{"formula": "LiLu2NbO6", "sg": "#14", "case": "(010) in-plane biaxial strain of -0.8%", "xc": "DFT-HSE06", "electron band mass [m₀]": 1.21}
{"formula": "Rb4F3Br", "sg": "#47", "case": "same cell size and shape as Cs4F3Br", "xc": "DFT-PBEsol", "electron band mass [m₀]": 0.48}
{"formula": "RbSrCl3", "sg": "P4/mbm", "xc": "vdW-DF-cx", "electron band mass [m₀]": 0.44}
{"formula": "ordered Ga0.625Al0.375Te0.125Se0.875", "sg": "#156", "case": "ε_biax = -2.25% in the (0001) plane, all other strains zero", "xc": "r2SCAN+D3(BJ)", "remark": "doubtful", "electron band mass [m₀]": 0.54}
{"formula": "CaInAlSe4", "sg": "#82", "case": "ε_biax = +2% in the (100) plane, all other strains zero", "xc": "DFT-r2SCAN", "electron band mass [m₀]": 0.33}
{"formula": "SrLi2O2", "sg": "#141", "xc": "DFT-r2SCAN", "electron band mass [m₀]": 0.47}
{"formula": "Ca2ZnS3", "sg": "#164", "xc": "DFT-r2SCAN", "electron band mass [m₀]": 0.51}
{"formula": "VNbO5", "sg": "#129", "case": "uniaxial strain ∥ [100]: +0.75%", "xc": "rev-vdW-DF2", "remark": "doubtful", "electron band mass [m₀]": 1.50}